DFT results

compound	space group	case	functional	remark	result
ordered Ga0.5Al1.5BP3	No. 5	Te_P (next to 2 Al and 2 B), site fraction 1/18	LDA	doubtful: it includes the strain energy of another functional's geometry	ΔE_sub 1.54 eV
Zr2CoSi	Pmc21	(010) surface, 5.3 Å film	r²SCAN	-	DOS within ~0.2 eV of E_F 0.853 states/eV per atom
Rb6Zn3PTe5	No. 2	dopants on mutually distant sites	r²SCAN	-	calculated largest gap near E_F 1.578 eV; calculated energy separation between the highest filled and lowest empty states 0.480 eV
Hf4FeSi	P4/mcc	(101) surface, 8.2 Å film	r²SCAN	-	work function φ 3.85 eV